## Mn2(CO3)F2 (C2)
DFT (r2SCAN) results
maximal altermagnetic spin-splitting energy: 0.18 eV
average altermagnetic spin splitting: 0.035 eV
energy of the lowest non-altermagnetic order relative to the lowest altermagnetic order: 4.7 meV per magnetic atom

## Mn5H2F8 (P4_2/mnm)
r2SCAN+U results
maximal altermagnetic spin-splitting energy: 0.39 eV
average altermagnetic spin splitting: 0.116 eV
energy of the lowest non-altermagnetic order relative to the lowest altermagnetic order: 0.4 meV per magnetic atom

## WIBr2 (Cc)
r2SCAN+U results
maximal altermagnetic spin-splitting energy: 0.16 eV
average altermagnetic spin splitting: 0.030 eV
energy of the lowest non-altermagnetic order relative to the lowest altermagnetic order: 8.0 meV per magnetic atom

## MnF2 (Pa-3)
r2SCAN+U results
maximal altermagnetic spin-splitting energy: 0.06 eV
average altermagnetic spin splitting: 0.011 eV
energy of the lowest non-altermagnetic order relative to the lowest altermagnetic order: 0.1 meV per magnetic atom

## AgF2 (Pna2_1)
DFT (r2SCAN) results
maximal altermagnetic spin-splitting energy: 0.16 eV
average altermagnetic spin splitting: 0.014 eV
energy of the lowest non-altermagnetic order relative to the lowest altermagnetic order: 10.2 meV per magnetic atom

## Co2(PO4)(OH) (Cc)
r2SCAN+U results
maximal altermagnetic spin-splitting energy: 0.20 eV
average altermagnetic spin splitting: 0.048 eV
energy of the lowest non-altermagnetic order relative to the lowest altermagnetic order: 5.3 meV per magnetic atom

## NaFeF3 (Pnma)
r2SCAN+rVV10 results
maximal altermagnetic spin-splitting energy: 0.01 eV
average altermagnetic spin splitting: 0.002 eV
energy of the lowest non-altermagnetic order relative to the lowest altermagnetic order: 6.3 meV per magnetic atom

## NiO (P6_3/mmc)
r2SCAN+U results
maximal altermagnetic spin-splitting energy: 0.15 eV
energy of the lowest non-altermagnetic order relative to the lowest altermagnetic order: 11.2 meV per magnetic atom

## CrTiSiO5 (C2/c)
r2SCAN+U results
maximal altermagnetic spin-splitting energy: 0.51 eV
average altermagnetic spin splitting: 0.175 eV

## NaFe2VS4 (Cm)
r2SCAN+rVV10 results
maximal altermagnetic spin-splitting energy: 0.46 eV
average altermagnetic spin splitting: 0.130 eV
energy of the lowest non-altermagnetic order relative to the lowest altermagnetic order: 0.3 meV per magnetic atom

## Cu3Pd2O5 (P4_2/m)
DFT (r2SCAN) results
maximal altermagnetic spin-splitting energy: 0.37 eV
average altermagnetic spin splitting: 0.066 eV
energy of the lowest non-altermagnetic order relative to the lowest altermagnetic order: 3.9 meV per magnetic atom

## CrBr2 (I4_1/a)
r2SCAN+U+rVV10 results
maximal altermagnetic spin-splitting energy: 0.16 eV
average altermagnetic spin splitting: 0.041 eV
energy of the lowest non-altermagnetic order relative to the lowest altermagnetic order: 0.5 meV per magnetic atom

## CoMoO(PO4) (C2/c)
r2SCAN+U results
maximal altermagnetic spin-splitting energy: 0.57 eV
average altermagnetic spin splitting: 0.141 eV
energy of the lowest non-altermagnetic order relative to the lowest altermagnetic order: 12.7 meV per magnetic atom

## Li2Mn2OS2 (Cmce)
DFT (r2SCAN) results
maximal altermagnetic spin-splitting energy: 0.77 eV
average altermagnetic spin splitting: 0.237 eV
energy of the lowest non-altermagnetic order relative to the lowest altermagnetic order: 0.3 meV per magnetic atom

## CoTiO3 (R3c)
r2SCAN+U results
maximal altermagnetic spin-splitting energy: 0.18 eV
energy of the lowest non-altermagnetic order relative to the lowest altermagnetic order: 3.7 meV per magnetic atom

## KMo2OF5 (I222)
DFT (r2SCAN) results
maximal altermagnetic spin-splitting energy: 0.00 eV
average altermagnetic spin splitting: 0.001 eV
energy of the lowest non-altermagnetic order relative to the lowest altermagnetic order: 31.1 meV per magnetic atom

## NaVF3 (Pnma)
r2SCAN+U+rVV10 results
maximal altermagnetic spin-splitting energy: 0.01 eV
average altermagnetic spin splitting: 0.001 eV
energy of the lowest non-altermagnetic order relative to the lowest altermagnetic order: 0.2 meV per magnetic atom

## CsMn2AsTe (I4mm)
r2SCAN+rVV10 results
maximal altermagnetic spin-splitting energy: 0.76 eV
average altermagnetic spin splitting: 0.317 eV
energy of the lowest non-altermagnetic order relative to the lowest altermagnetic order: 1.7 meV per magnetic atom

## Ni2MoO5 (I4_1/amd)
r2SCAN+U results
maximal altermagnetic spin-splitting energy: 0.17 eV
average altermagnetic spin splitting: 0.031 eV
energy of the lowest non-altermagnetic order relative to the lowest altermagnetic order: 9.3 meV per magnetic atom

## VBr3 (Fddd)
r2SCAN+U+rVV10 results
maximal altermagnetic spin-splitting energy: 0.15 eV
average altermagnetic spin splitting: 0.034 eV

## chalcopyrite AgFeSe2 (I-42d)
DFT (r2SCAN) results
maximal altermagnetic spin-splitting energy: 0.18 eV
energy of the lowest non-altermagnetic order relative to the lowest altermagnetic order: 69.1 meV per magnetic atom

## CsCoO2 (I-42d)
DFT (r2SCAN) results
maximal altermagnetic spin-splitting energy: 0.11 eV
average altermagnetic spin splitting: 0.012 eV
energy of the lowest non-altermagnetic order relative to the lowest altermagnetic order: 31.6 meV per magnetic atom

## Cu2Ni2PdF10 (P2_1/c)
r2SCAN+U results
maximal altermagnetic spin-splitting energy: 0.21 eV
average altermagnetic spin splitting: 0.039 eV
energy of the lowest non-altermagnetic order relative to the lowest altermagnetic order: 4.1 meV per magnetic atom

## Li2MnCrO4 (C2/c)
DFT (r2SCAN) results
maximal altermagnetic spin-splitting energy: 0.32 eV
average altermagnetic spin splitting: 0.063 eV
energy of the lowest non-altermagnetic order relative to the lowest altermagnetic order: 9.5 meV per magnetic atom